First-principles data

## hydroxylated anatase TiO2(001) carrying 4.7 singly coordinated OH per nm², etch step HF(g) → F (on 1 Ti) + H (on 1 O) (HF splitting its H-F bond, starting over Ti and O), surface area of 1.28 nm² per cell
r2SCAN+rVV10 results
Bader charge of the reacting Ti atom at the transition state: 2.37 e
Bader charge of the reacting O atom at the transition state: -1.19 e
Bader charge of the reacting F atom at the transition state: -0.72 e
Bader charge of the reacting H atom at the transition state: 0.68 e

## pristine (100) surface of TiN, reaction pyrrole → NC4H4* + H* (by N-H scission, with the H going to the surface's N), A = 1.16 nm² per cell
r2SCAN+rVV10 results
Bader charge of the reacting Ti atom at the transition state: 1.84 e
Bader charge of the reacting H atom at the transition state: 0.49 e

## clean TiSi2(001) with the C54 structure, reaction Hf(OtBu)4 → C16H35HfO4* + H* (by C-H scission; Hf(OtBu)4 = tetrakis(tert-butoxo)hafnium), A = 1.57 nm² per cell
r2SCAN+rVV10 results
remark: the slab has a lower form
Bader charge of the reacting Ti atom at the transition state: 1.39 e
Bader charge of the reacting C atom at the transition state: -0.34 e
Bader charge of the reacting H atom at the transition state: -0.29 e